Ni₃Pb₂S₂ (R-3m, rhombohedral), indium substitutional on lead (8-fold site), on 1 of 8 sublattice sites by PET-MAD-S 1.6 (machine-learned potential) → substitution energy -0.34 eV
Cs₂Mg₂Br₃I₃ (P-6m2, hexagonal), silver substitutional on magnesium, on 1 of 6 sublattice sites by PET-OMat-S (machine-learned potential) → substitution energy 3.27 eV
Al8Se5S3 (Pm), Cd substituting for Al (site 7 of 8), 1 in 16 by PBE+D3(BJ) → substitution energy 1.56 eV
BiSbSeTe₂ (R3m, rhombohedral), sulfur substitutional on selenium, on 1 of 7 sublattice sites by rSCAN (remark: doubtful: it includes the strain energy of another functional's geometry) → substitution energy 0.05 eV